{"compound": "La4Pb2Bi", "space_group": "I-42d", "system": "interstitial H", "method": "r2SCAN+rVV10", "interstitial hydrogen binding energy [eV]": 0.69, "relaxation volume Ω_rel of an interstitial hydrogen atom [Å3]": 2.5, "net spin moment change of the simulation cell after inserting one hydrogen atom [μ_B]": -1.1}
{"compound": "Ga2Sc3Zn", "space_group": "Cmcm, no. 63", "system": "H in an interstitial position (H(i))", "method": "r2SCAN", "interstitial hydrogen binding energy [eV]": 0.75, "relaxation volume Ω_rel of an interstitial hydrogen atom [Å3]": 0.2, "net spin moment change of the simulation cell after inserting one hydrogen atom [μ_B]": -0.64}
{"compound": "GePtSc2", "space_group": "P21/m, no. 11", "system": "H in an interstitial position (H(i))", "method": "r2SCAN", "interstitial hydrogen binding energy [eV]": 0.02, "relaxation volume Ω_rel of an interstitial hydrogen atom [Å3]": 4.1, "net spin moment change of the simulation cell after inserting one hydrogen atom [μ_B]": 0.00}
{"compound": "InSnSb", "space_group": "P3m1", "system": "interstitial H", "method": "r2SCAN+rVV10", "interstitial hydrogen binding energy [eV]": -0.76, "relaxation volume Ω_rel of an interstitial hydrogen atom [Å3]": 6.0, "net spin moment change of the simulation cell after inserting one hydrogen atom [μ_B]": 0.00}
{"compound": "B3Ni4", "space_group": "Pnma, no. 62", "system": "H in an interstitial position (H(i))", "method": "r2SCAN", "interstitial hydrogen binding energy [eV]": -1.10, "relaxation volume Ω_rel of an interstitial hydrogen atom [Å3]": 3.2, "net spin moment change of the simulation cell after inserting one hydrogen atom [μ_B]": 0.00}
{"compound": "IrPSr", "space_group": "P213, no. 198", "system": "H in an interstitial position (H(i))", "method": "r2SCAN", "interstitial hydrogen binding energy [eV]": 0.01, "relaxation volume Ω_rel of an interstitial hydrogen atom [Å3]": 2.7, "net spin moment change of the simulation cell after inserting one hydrogen atom [μ_B]": 0.00}
{"compound": "Sc8C4N", "space_group": "R-3m", "system": "interstitial H", "method": "r2SCAN", "interstitial hydrogen binding energy [eV]": 1.25, "relaxation volume Ω_rel of an interstitial hydrogen atom [Å3]": -2.3, "net spin moment change of the simulation cell after inserting one hydrogen atom [μ_B]": -0.95}
{"compound": "Cu2Ga3La", "space_group": "P6/mmm, no. 191", "system": "H in an interstitial position (H(i))", "method": "r2SCAN", "interstitial hydrogen binding energy [eV]": -0.50, "relaxation volume Ω_rel of an interstitial hydrogen atom [Å3]": 3.6, "net spin moment change of the simulation cell after inserting one hydrogen atom [μ_B]": 0.00}
{"compound": "AsIrLa", "space_group": "I41md, no. 109", "system": "H in an interstitial position (H(i))", "method": "r2SCAN", "interstitial hydrogen binding energy [eV]": 0.22, "relaxation volume Ω_rel of an interstitial hydrogen atom [Å3]": 1.4, "net spin moment change of the simulation cell after inserting one hydrogen atom [μ_B]": 0.00}
{"compound": "LaMg12", "space_group": "I4/mmm, no. 139", "system": "H in an interstitial position (H(i))", "method": "r2SCAN", "remark": "in a cell of 13 atoms", "interstitial hydrogen binding energy [eV]": 0.09, "relaxation volume Ω_rel of an interstitial hydrogen atom [Å3]": 1.4}
{"compound": "Al12Mg16Th", "space_group": "I-43m, no. 217", "system": "H in an interstitial position (H(i))", "method": "r2SCAN", "interstitial hydrogen binding energy [eV]": -0.27, "relaxation volume Ω_rel of an interstitial hydrogen atom [Å3]": 3.1, "net spin moment change of the simulation cell after inserting one hydrogen atom [μ_B]": 0.00}
{"compound": "Zr4SiN2", "space_group": "Cmcm", "system": "interstitial H", "method": "r2SCAN", "interstitial hydrogen binding energy [eV]": 0.58, "relaxation volume Ω_rel of an interstitial hydrogen atom [Å3]": 1.4, "net spin moment change of the simulation cell after inserting one hydrogen atom [μ_B]": 0.00}
{"compound": "NaPrSe2", "space_group": "R-3m", "system": "interstitial H", "method": "r2SCAN+rVV10", "remark": "4f moments left out", "interstitial hydrogen binding energy [eV]": -1.67, "relaxation volume Ω_rel of an interstitial hydrogen atom [Å3]": 0.0, "net spin moment change of the simulation cell after inserting one hydrogen atom [μ_B]": 1}
{"compound": "Ba2PtSi3", "space_group": "Fmmm, no. 69", "system": "H in an interstitial position (H(i))", "method": "r2SCAN", "interstitial hydrogen binding energy [eV]": 0.13, "relaxation volume Ω_rel of an interstitial hydrogen atom [Å3]": 1.2, "net spin moment change of the simulation cell after inserting one hydrogen atom [μ_B]": 0.00}
{"compound": "AlErPd", "space_group": "Pnma, no. 62", "system": "H in an interstitial position (H(i))", "method": "r2SCAN", "remark": "4f moments left out", "interstitial hydrogen binding energy [eV]": 0.14, "relaxation volume Ω_rel of an interstitial hydrogen atom [Å3]": 2.7, "net spin moment change of the simulation cell after inserting one hydrogen atom [μ_B]": 0.00}
{"compound": "In2O9Sc4", "space_group": "P-3c1, no. 165", "system": "H in an interstitial position (H(i))", "method": "r2SCAN", "interstitial hydrogen binding energy [eV]": -2.37, "relaxation volume Ω_rel of an interstitial hydrogen atom [Å3]": 9.3, "net spin moment change of the simulation cell after inserting one hydrogen atom [μ_B]": 1}
{"compound": "GeSi3", "space_group": "P-4m2", "system": "interstitial H", "method": "r2SCAN", "interstitial hydrogen binding energy [eV]": -1.61, "relaxation volume Ω_rel of an interstitial hydrogen atom [Å3]": 7.8, "net spin moment change of the simulation cell after inserting one hydrogen atom [μ_B]": 0.00}
{"compound": "gadolinium gallium garnet", "space_group": "Ia-3d, no. 230", "system": "H in an interstitial position (H(i))", "method": "r2SCAN", "remark": "may include the filling of a band", "interstitial hydrogen binding energy [eV]": -2.39}
{"compound": "monoclinic dysprosium oxide", "space_group": "C2/m, no. 12", "system": "H in an interstitial position (H(i))", "method": "r2SCAN", "interstitial hydrogen binding energy [eV]": -2.29}
{"compound": "CTiV3", "space_group": "Pnma, no. 62", "system": "H in an interstitial position (H(i))", "method": "r2SCAN", "remark": "in a cell of 40 atoms", "interstitial hydrogen binding energy [eV]": 0.93, "relaxation volume Ω_rel of an interstitial hydrogen atom [Å3]": 1.0}
{"compound": "Ni2Pu2Sn", "space_group": "P4/mbm, no. 127", "system": "H in an interstitial position (H(i))", "method": "r2SCAN", "interstitial hydrogen binding energy [eV]": 0.39, "relaxation volume Ω_rel of an interstitial hydrogen atom [Å3]": 3.4, "net spin moment change of the simulation cell after inserting one hydrogen atom [μ_B]": 0.08}
{"compound": "Li2MnN2", "space_group": "Ibam, no. 72", "system": "H in an interstitial position (H(i))", "method": "r2SCAN", "interstitial hydrogen binding energy [eV]": -0.38, "relaxation volume Ω_rel of an interstitial hydrogen atom [Å3]": 5.1, "net spin moment change of the simulation cell after inserting one hydrogen atom [μ_B]": 1}
{"compound": "AsCuGeTe", "space_group": "R3m, no. 160", "system": "H in an interstitial position (H(i))", "method": "r2SCAN+rVV10", "interstitial hydrogen binding energy [eV]": -0.77, "relaxation volume Ω_rel of an interstitial hydrogen atom [Å3]": 0.0, "net spin moment change of the simulation cell after inserting one hydrogen atom [μ_B]": 0.00}
{"compound": "Li5Sr2Pd5", "space_group": "Pmmm", "system": "interstitial H", "method": "r2SCAN", "interstitial hydrogen binding energy [eV]": 0.79, "relaxation volume Ω_rel of an interstitial hydrogen atom [Å3]": 1.1, "net spin moment change of the simulation cell after inserting one hydrogen atom [μ_B]": 0.00}